DFT results

- bare AlN(10-10), band of the antisymmetric deformation of CH3 bonded to N (the higher in wavenumber of 2 such; 2 modes per cell) at the reacting site after the step SiMe3(NMe2) → SiMe3* + NMe2*, 0.9 nm² supercell: r2SCAN+rVV10 (remark: the product may have lower forms) harmonic wavenumber of the band's lowest mode 1480 cm-1, harmonic wavenumber of the band's highest mode 1498 cm-1
- SiO2 (amorphous, surface OH: 4.1 nm⁻²), band of the Si-O stretch of OH bonded to Si (mixed with the motion of the slab's own bonds; 3 modes per cell) at the reacting site before the step O-H* + Si(nPr)(OMe)3 → O-Si(nPr)(OMe)2* + MeOH, 1.5 nm² supercell: r2SCAN+rVV10 (remark: such values missed their lab check in r2SCAN+rVV10; one small patch, and a learned potential made the glass; less sure, as it couples to atoms that were held) harmonic wavenumber of the band's lowest mode 917 cm-1, harmonic wavenumber of the band's highest mode 965 cm-1, harmonic wavenumber (as seen by a field normal to the surface) 959 cm-1, harmonic wavenumber (as seen by a field parallel to the surface) 952 cm-1
- clean (0001) face of α-phase Al2O3, band of the antisymmetric C-H stretch of CH3 bonded to Si (the higher in wavenumber of 2 such; 3 modes per cell) at the reacting site after the step SiMe3(NMe2) → SiMe3* + NMe2*, 1.4 nm² supercell: r2SCAN+rVV10 (remark: such values missed their lab check in r2SCAN+rVV10; the product may have lower forms) harmonic wavenumber of the band's lowest mode 3144 cm-1, harmonic wavenumber of the band's highest mode 3157 cm-1
- hydroxylated m-HfO2(-111) (2.3 terminal OH and 2.3 μ-OH per nm²), band of the bend of OH bonded to two Hf (the higher in wavenumber of 2 such; 2 modes per cell) at the reacting site before the step O-H* + SiMe3(NMe2) → O-SiMe3* + HNMe2, 1.3 nm² supercell: r2SCAN+rVV10 (remark: such values missed their lab check in r2SCAN+rVV10) harmonic wavenumber of the band's lowest mode 1080 cm-1, harmonic wavenumber of the band's highest mode 1088 cm-1
- (0001)-oriented β-Si3N4 with 6.0 NH2 and 6.0 NH surface species per nm², band of the N-H stretch of hydrogen-bonded NH bonded to two Si (2 modes per cell) at the reacting site after the step N-H* + SiMe2(NMe2)2 → N-SiMe2(NMe2)* + HNMe2, 1.5 nm² supercell: r2SCAN+rVV10 (remark: such values missed their lab check in r2SCAN+rVV10; the product may have lower forms) harmonic wavenumber of the band's lowest mode 3320 cm-1, harmonic wavenumber of the band's highest mode 3347 cm-1, harmonic wavenumber (as seen by a field normal to the surface) 3332 cm-1, harmonic wavenumber (as seen by a field parallel to the surface) 3326 cm-1
- H/Si(110) (H-capped everywhere but the reacting site), band of the bend of SiH bonded to three Si (the higher in wavenumber of 2 such; 2 modes per cell) at the reacting site after the step Si2H6(g) → SiH3* + SiH3* (at two bonded surface atoms (bare Ge and bare Ge)), 1.3 nm² supercell: r2SCAN+rVV10 (remark: the product may have lower forms) harmonic wavenumber of the band's lowest mode 654 cm-1, harmonic wavenumber of the band's highest mode 659 cm-1
- bare Ru(0001), band of the skeletal bend at Mo bonded to five F and three Ru (mixed with the skeletal bend at Ru bonded to F and 9 Ru; Ru-F stretch of F bonded to Mo and Ru; 5 modes per cell) at the reacting site after the step MoF6 → MoF5* + F*, 1.0 nm² cell: r2SCAN+rVV10 (remark: such values missed their lab check in r2SCAN+rVV10; the product may have lower forms) harmonic wavenumber of the band's lowest mode 317 cm-1, harmonic wavenumber of the band's highest mode 392 cm-1
- H/Ge(110) (H-capped everywhere but the reacting site), band of the bend of GeH bonded to three Ge (2 modes per cell) at the reacting site after the step SiH3* → SiH* + H2(g) (at two bonded surface atoms (Ge-SiH3 and Ge-H)), 1.4 nm² supercell: r2SCAN+rVV10 (remark: the product may have lower forms) harmonic wavenumber of the band's lowest mode 555 cm-1, harmonic wavenumber of the band's highest mode 586 cm-1
- otherwise H-covered 3C-SiC(001)-2×1, band of the C-H stretch of CH bonded to C and Si (2 modes per cell) at the reacting site after the step C2H2(g) → C2H2* (at the two atoms of one dimer (bare Si and bare Si)), 1.5 nm² supercell: r2SCAN+rVV10 (remark: the product may have lower forms) harmonic wavenumber of the band's lowest mode 3069 cm-1, harmonic wavenumber of the band's highest mode 3092 cm-1, harmonic wavenumber (as seen by a field normal to the surface) 3092 cm-1, harmonic wavenumber (as seen by a field parallel to the surface) 3069 cm-1
- otherwise H-covered Si0.5Ge0.5(001)-2×1, band of the rock of SiH3 bonded to Si (mixed with the motion of the slab's own bonds; 4 modes per cell) at the reacting site after the step Si2H6(g) → SiH3* + SiH3* (at the two atoms of one dimer (bare Si and bare Si)), 2.5 nm² cell: r2SCAN+rVV10 (remark: the product may have lower forms) harmonic wavenumber of the band's lowest mode 511 cm-1, harmonic wavenumber of the band's highest mode 530 cm-1